Simulation summary

GaAl3As4 in Amm2, neutral Ga interstitial, 64-atom cell, from the pure elements by DFT-PBEsol (remark: doubtful) -> formation energy 2.32 eV